In experiments on TeSeO4 (Cc), the density is 4.927 g/cm³ (X-ray diffraction). r2SCANh predicts that TeSeO4 (Ima2) has a calculated minimum direct energy gap of 4.31 eV, a calculated band gap in the presence of spin-orbit coupling of 4.03 eV, a theoretical density of 4.78 g/cm^3 and a formation energy with respect to competing phases of -12 meV/atom. r²SCAN predicts that the CuGeHf(20-21) surface (#189) has a work function φ of 4.14 eV. r2SCAN+rVV10 gives La2Al2Ge (Cmcm) (remark: the magnetic order is undecided) a magnetization M of 0.11 μB/atom. r2SCAN+rVV10 predicts that AsCuPtSe2 (#36) has a theoretical density of 8.49 g/cm^3, a formation energy with respect to competing phases of -18 meV/atom, a crystal binding energy relative to isolated atoms of 4.15 eV per atom and a D(E_F) of 0.09 per eV per atom.